Simulation summary

Crystal, Space group, Functional, Remark, Energy relative to the P21 structure [meV/atom]
tetragonal SiO2, I41/amd, PBEsol, doubtful: it includes the strain energy of another functional's geometry, 135.2